## gas-phase ion-pair formation e⁻ + HfEtCl2 → HfEtCl⁺ (rearranged) + Cl⁻ + e⁻
PBE0-D3(BJ)//ωB97X-D3(BJ) results
remark: not checked against measurements
minimum energy thermochemically required for the reaction at 0 K: 8.21 eV

## gaseous W(CO)4(PF3), name: tetracarbonyl(trifluorophosphine)tungsten
ωB97X-D3(BJ) results
charge on the W atom from Hirshfeld population analysis (HPA): 0.08 e
minimum Hirshfeld charge on a single CO ligand: -0.10 e
Hirshfeld charge of the most positive CO ligand: 0.01 e
PF3 Hirshfeld charge: 0.03 e